Experimentally, GaAs (F-43m) has a bulk modulus of 76 GPa (polycrystal, 298 K). We ran GGA-PBEsol on wurtzite GaAs (P63mc) and found that its bulk modulus B0 is 70 GPa.